Simulation summary

The W–O complex (W_Hf–O_i) in ZrHfO4 in No. 7 (polar orthorhombic phase, Hf and Zr in alternate (001) planes, charge -2, spin 1, about C1 symmetry, nucleus: O with 1 W at 2.01 Å, 1 Zr at 2.11 Å and 1 Hf at 2.15 Å, 2.01 Å from the atom with the most spin) was studied in PBEsol on HSE06 geometries, where its ¹⁷O hyperfine coupling (Axx + Ayy + Azz)/3 equals 2.34 MHz, its anisotropic ¹⁷O hyperfine coupling constant b (A∥ = a + 2b) equals -2.20 MHz, its ¹⁷O NQCC equals 2.71 MHz and its N↑ − N↓ in the atom's Voronoi cell equals 0.073 electrons.